Computed values

Crystal; System; Method; Remark; ¹⁷O quadrupolar coupling constant C_Q [MHz]
amorphous InGaZnO₄; "O atom (bonded to 1 In, 2 Ga and 1 Zn; 2.90 Å from the defect) at an O vacancy (charge +2; the missing O was bonded to 1 In, 1 Ga and 1 Zn; nearest metals Zn at 2.0 Å, Ga at 2.3 Å, In at 2.5 Å, Ga at 3.1 Å and Ga at 3.3 Å)"; HSE06 on r2SCAN geometries; "such values missed their lab check; a learned potential made the glass"; -3.74